DFT results

| Crystal | Symmetry | Method | Remark | ΔHf [eV atom⁻¹] |
|---|---|---|---|---|
| PbHgS2 | P-4m2, tetragonal | N12 | - | -0.14 |
| RbBr2 | I4/mmm, tetragonal | HSE06 | - | -1.33 |
| CuGeAsTe | R3m, rhombohedral | PET-OMAD-S (machine-learned potential) | - | 0.00 |
| Cu2FePd3 | P4/mmm, tetragonal | r2SCAN | - | -0.16 |
| GaBiO3 | Pcca, orthorhombic | r2SCAN | - | -1.69 |
| SnPt2Ir | P4/mmm, tetragonal | r2SCAN+rVV10 | - | -0.25 |
| MgRuGe2O6 | C2/m | PBEsol | - | -1.45 |
| AlHf4C2As | P-6m2, hexagonal | MACE-MPA-0 (machine-learned potential) | - | -0.86 |
| Al2CdTe4 | P4/nbm, tetragonal | PBEsol | - | -0.24 |
| Ca4S3Se | Pm-3m, cubic | r2SCAN | - | -2.41 |
| AlAgTa | P4/nmm, tetragonal | BLYP | doubtful: it includes the strain energy of another functional's geometry | -0.06 |
| Sn4Pt | Ccce, orthorhombic | PBEsol | - | -0.34 |
| Al3TlP4 | P3m1, trigonal | PET-OMat-S (machine-learned potential) | - | -0.38 |
| VNbCa3O8 | Cm, monoclinic | N12 | - | -2.79 |
| PbSi4C4Sn | P3m1, trigonal | r2SCAN | - | 0.17 |
| VFePtPd | I-4m2 | LDA | doubtful | -0.27 |
| BaLi4N2 | I41/amd, tetragonal | PBEsol | - | -0.48 |
| Nb4ZrS9Te | P3m1 | rVV10 | - | -1.15 |
| Hf2Y2GeSi | P4mm, tetragonal | PET-OMat-S (machine-learned potential) | - | -0.65 |
| PdCu3 | P63/mmc | HSE06 | - | -0.16 |
| Au2Ag2TeSe | Cmm2, orthorhombic | optB88-vdW | - | 0.08 |
| SnCd3Te4 | R-3m, rhombohedral | PBEsol | - | -0.29 |
| Mg3ZnSe4 | R-3m | PBEsol+D3(BJ) | doubtful: it includes the strain energy of another functional's geometry | -1.09 |
| Pd4CoFeTa2 | Cmmm, orthorhombic | PET-OMat-S (machine-learned potential) | - | -0.27 |
| BiScLuTe | P1, triclinic | r2SCAN | - | -1.10 |
| SrBaPF | P4/nmm, tetragonal | LDA | doubtful: it includes the strain energy of another functional's geometry | -2.09 |
| SnGaCu | F-43m, cubic | SevenNet-l3i5 (machine-learned potential) | - | -0.01 |
| Zn2CaPI3 | Pm, monoclinic | PBEsol | - | -0.87 |
| LaTi2AlC | P4/mmm | PBEsol | - | -0.15 |
| PCl3 | P-1 | PET-OMAD-S+D3(BJ) (machine-learned potential) | - | -0.77 |
| MoTaW4 | Cmmm | PET-OMAD-S (machine-learned potential) | - | -0.04 |
| ZrTiAs2O | C2/m | r2SCAN | - | -1.62 |